First-principles data

HfSrSb$_{2}$O$_{8}$ [P$\bar{3}$], using the SrHfP$_{2}$O$_{8}$ cell parameters by HSE06 hybrid DFT -> calculated E$_{g}$ 3.81 eV
Al6O [R-3m], on the lattice of Ga6O by DFT-LDA -> calculated E$_{g}$ 0.00 eV
Bi$_{2}$PbTe$_{2}$Se$_{2}$ [P2/m], [100] axis strained by +3%, remaining dimensions unchanged by HSE06 hybrid DFT -> calculated E$_{g}$ 0.81 eV
C$_{11}$H$_{15}$CuCl$_{2}$N$_{2}$O$_{2}$ [P1], using the C$_{11}$H$_{15}$AuCl$_{2}$N$_{2}$O$_{2}$ cell parameters by HSE06+D3(BJ) -> calculated E$_{g}$ 1.53 eV
Bi$_{3}$PtNi [P2$_{1}$/m], -1.5% [001] uniaxial strain by HSE12s -> calculated E$_{g}$ 0.00 eV
BiAs2Te3 [P-3m1], +2.4% shear strain between [1-100] and [0001] by vdW-DF-cx -> calculated E$_{g}$ 0.00 eV
C10HgMn2O10 [P-1], +4.5% biaxial strain in the (010) plane, other dimensions held by GW (G₀W₀@r2SCAN) -> calculated E$_{g}$ 4.62 eV
Sn$_{2}$Al$_{4}$FeSc$_{2}$ [I4/mmm] by AM05 -> calculated E$_{g}$ 0.00 eV
Fe$_{3}$Ta$_{2}$Zr [P4/mmm] by HSE06 hybrid DFT -> calculated E$_{g}$ 0.00 eV
ScLaH$_{2}$I$_{4}$ [C2/m] by HSE03 -> calculated E$_{g}$ 2.82 eV
Ir$_{2}$MnSi [Fm$\bar{3}$m] by HSE06 hybrid DFT -> calculated E$_{g}$ 0.00 eV
GaIn$_{5}$Cu$_{2}$P$_{4}$S$_{4}$ [I$\bar{4}$2m] by r2SCAN-L -> calculated E$_{g}$ 0.30 eV